Calculated properties

Task: estimate the r2SCAN meta-GGA result for Li2TmZn4 (space group No. 194).
Answer: bulk modulus B0 43 GPa